HSE predicts that CaHgGe in Pnma (remark: doubtful: it includes the strain energy of another functional's geometry) has a ΔE (vs. P63/mmc phase) of 0.14 meV per atom.

RPA@r2SCAN gives rhombohedral SnBa in R-3m a ΔE (vs. P63/mmc phase) of 186.7 meV per atom.

HSE predicts that orthorhombic AlZnMg2 in Amm2 (remark: doubtful: it includes the strain energy of another functional's geometry) has a ΔE (vs. P63/mmc phase) of -72.73 meV per atom.

MS-B86bl gives monoclinic InCu2 in C2/m (remark: doubtful: it includes the strain energy of another functional's geometry) a ΔE (vs. P63/mmc phase) of -12.35 meV per atom.

GGA-PBEsol predicts that orthorhombic Bi2Tl2Ca in Cmcm has a ΔE (vs. P63/mmc phase) of -135.5 meV per atom.

sX-LDA gives rock-salt HgSe (remark: doubtful: it includes the strain energy of another functional's geometry) a ΔE (vs. P63/mmc phase) of 18.58 meV per atom.

optB86b-vdW predicts that Cu2Ag in C2/m (remark: doubtful: it includes the strain energy of another functional's geometry) has a ΔE (vs. P63/mmc phase) of -107.8 meV per atom.

PBEsol+SOC predicts that tetragonal Au2YMg in P4/mmm (remark: doubtful: it includes the strain energy of another functional's geometry) has a ΔE (vs. P63/mmc phase) of 60.52 meV per atom.

HSE predicts that cubic LiS in Fm-3m (remark: doubtful: it includes the strain energy of another functional's geometry) has a ΔE (vs. P63/mmc phase) of 631.5 meV per atom.

HSE predicts that monoclinic GaMo2C in C2/m (remark: doubtful: it includes the strain energy of another functional's geometry) has a ΔE (vs. P63/mmc phase) of 44.32 meV per atom.

r2SCAN+D3(BJ) predicts that N in P42/mnm has a ΔE (vs. P63/mmc phase) of -7.90 meV per atom.

vdW-DF-cx predicts that cubic HfN in F-43m (remark: doubtful: it includes the strain energy of another functional's geometry) has a ΔE (vs. P63/mmc phase) of 353.0 meV per atom.

BLYP predicts that trigonal Zr2N2Te in P-3m1 (remark: doubtful: it includes the strain energy of another functional's geometry) has a ΔE (vs. P63/mmc phase) of 5.14 meV per atom.

PET-OMat-S (machine-learned potential) gives rhombohedral Sn3Co2 in R-3c a ΔE (vs. P63/mmc phase) of -0.96 meV per atom.

HSE predicts that orthorhombic BiCuCa in Pnma (remark: doubtful: it includes the strain energy of another functional's geometry) has a ΔE (vs. P63/mmc phase) of 15.60 meV per atom.

GGA-PBEsol gives rutile TiO2 in P42/mnm a ΔE (vs. P63/mmc phase) of -104.1 meV per atom.

PET-OMat-S (machine-learned potential) gives HfSb in P4/nmm a ΔE (vs. P63/mmc phase) of -56.56 meV per atom.

LDA gives body-centered cubic Pd (remark: doubtful) a ΔE (vs. P63/mmc phase) of 46.99 meV per atom.

AM05 predicts that PdTe in P63mc (remark: doubtful: it includes the strain energy of another functional's geometry) has a ΔE (vs. P63/mmc phase) of 265.9 meV per atom.

optB86b-vdW predicts that ε-InSe (remark: doubtful: it includes the strain energy of another functional's geometry) has a ΔE (vs. P63/mmc phase) of -1.11 meV per atom.

TPSS gives Sc3Ga in Immm (remark: doubtful: it includes the strain energy of another functional's geometry) a ΔE (vs. P63/mmc phase) of -11.27 meV per atom.

HSE predicts that trigonal InNi2 in P-3m1 (remark: doubtful: it includes the strain energy of another functional's geometry) has a ΔE (vs. P63/mmc phase) of -25.04 meV per atom.

r2SCAN-L predicts that hexagonal GaRe2C in P-6m2 (remark: doubtful: it includes the strain energy of another functional's geometry) has a ΔE (vs. P63/mmc phase) of -153.9 meV per atom.

WC gives cubic Rh3W in Pm-3m (remark: doubtful: it includes the strain energy of another functional's geometry) a ΔE (vs. P63/mmc phase) of 56.77 meV per atom.

SevenNet-l3i5 (machine-learned potential) predicts that tetragonal CaH2 in P42/mnm has a ΔE (vs. P63/mmc phase) of 36.29 meV per atom.

RPA@r2SCAN predicts that V3Al in Cmcm has a ΔE (vs. P63/mmc phase) of -91.42 meV per atom.

rev-vdW-DF2 gives trigonal SrCl2 in P-3m1 a ΔE (vs. P63/mmc phase) of -51.81 meV per atom.

r²SCAN predicts that wurtzite HgTe in P63mc has a ΔE (vs. P63/mmc phase) of -135.7 meV per atom.